According to DFT-PBEsol, LuAuAg in I4mm, no. 107 has a softest optical mode frequency at q = 0 (negative if unstable) of 101.8 1/cm.